crystal & space group & functional & remark & energy of formation [eV/atom] \\
\hline
MgV$_4$GaC$_2$ & P$\bar{6}$m2, #187 & PBEsol & - & -0.5 \\
LiCuIn$_4$P$_2$S$_4$ & Pmn2$_1$, #31 & PBEsol & - & -0.5 \\
La$_2$HFCl$_4$ & C2/m, #12 & r2SCAN & doubtful: it includes the strain energy of another functional's geometry & -2.7 \\
RuIrCuAl & P4mm, #99 & vdW-DF-cx & doubtful: it includes the strain energy of another functional's geometry & -0.2 \\